| crystal | symmetry | theory | site moments (Cu) [μB] | site moments (Cl) [μB] |
|---|---|---|---|---|
| KLi4Cu3Cl12 | Im-3 | r²SCAN | 0.40 | 0.05 |